First-principles data

With Boltzmann equation in r2SCAN, we obtain for Ag3NSeO3 (space group R3c) a mean lattice thermal conductivity at 300 K by the Boltzmann equation in r2SCAN of 0.86 W/(m K), a lattice thermal conductivity in its worst direction at 300 K by the Boltzmann equation in r2SCAN of 0.83 W/(m K), a ratio of the best direction's lattice thermal conductivity to the worst's at 300 K by the Boltzmann equation in r2SCAN of 1.09, a mean width of the phonons, as a share of their frequency, at 300 K by the Boltzmann equation in r2SCAN of 4.78 % and a share of the lattice thermal conductivity that is tunnelling between modes at 300 K by the Boltzmann equation in r2SCAN of 28.50 %.